When LuCl3 (C2/m) is calculated with r²SCAN+rVV10, the CB effective mass mn* within the layers is 1.1 m0, the electron DOS effective mass is 1.6 m0, the effective density of states in the conduction band at room temperature is 5e+19 cm^-3, the energy separation to the next conduction band is 0.16 eV, the mh is 1.8 m0 and the effective mass of holes within the layers is 4.5 m0.